DFT results

Formula; Symmetry; Functional; Result
Mg4Zn3O7; #12; r2SCAN meta-GGA; calculated minimum direct band gap 3.67 eV
BaGe2O5; #64; HSE06 hybrid DFT; "calculated minimum direct band gap 3.91 eV; calculated Eg^SOC 3.91 eV"
(As4SeS2)(As4S3); P1; an optimally tuned hybrid (PBE-based); "tuned short-range Fock exchange fraction α 30.3 %; mean-square spread of the Wannier orbital chosen for optimal tuning 4.34 Å²"
RbHf4B2BiSe2; #194; r2SCAN+rVV10; V/N 20.2 Å³/atom
In2S3; #60; DFT (PBEsol); "Eb (hydrogenic donor) 2.27 meV; effective donor Bohr radius aD 146.5 Å; total (electronic + ionic) dielectric constant ε0 for screening of a point charge 21.7"
Pr3Sm2Ge3; #193; DFT (PBEsol); V/N 27.1 Å³/atom
LaYCu2O2Se2; #99; r2SCAN meta-GGA; "modulus of rigidity (G) 32 GPa; Young's modulus (Y) 87 GPa"
CoRhSi; #62; r2SCAN meta-GGA; "density 8.74 g/cm3; ΔE vs. competing phases 30 meV/atom; cohesive energy of the solid 5.50 eV atom⁻¹; electronic density of states at the Fermi level N(EF) 0.69 per eV per atom"
Ca2Sn5Te8; #123; r2SCAN meta-GGA; net spin moment 0.00 μB per atom
TlY2Sc6Se3S9; #164; r2SCAN meta-GGA; "modulus of rigidity (G) 18 GPa; Young's modulus (Y) 44 GPa"
NbMo5Si2; #115; r2SCAN meta-GGA; formation energy per atom -0.38 eV atom⁻¹
CsPt2Te3; P-3m1; HSE06 hybrid DFT; "calculated minimum direct band gap 1.39 eV; calculated Eg^SOC 1.14 eV"